Calculated properties

At the r2SCAN meta-GGA level, ScZr3C2S2 in P3m1 shows a Fermi-level density of states of 0.38 per eV per atom.